First-principles data

Ba₂Pd₅As₃ [Ibam, no. 72] by DFT-r2SCAN => formation enthalpy -0.76 eV atom⁻¹